First-principles data

- H2P2ZrO6 (P-3), sheet, 1 layer: TASK electron affinity 1.13 eV
- RuCu2Al6 (P-3m1): PET-MAD-S 1.6 (machine-learned potential) lowest zone-centre optic mode frequency (negative when imaginary) 91.05 cm^-1
- RuCoNi2Al4 (P4/mmm): DFT (PBEsol) density of states within about 0.4 eV of the Fermi energy 0.410 states/eV per atom, spin polarisation in the vicinity of the Fermi level -2.17 %, highest spin moment of any atom 0.529 μB
- Mg11YCu (C2/m): SevenNet-0 (machine-learned potential) enthalpy of formation -0.02 eV/atom